First-principles data

- BaAgAsO4 (Cmcm): r²SCAN+D3(BJ)-ATM calculated electronic band gap 2.06 eV
- In2Al2N3P (P3m1): DFT (PBEsol) calculated electronic band gap 0.00 eV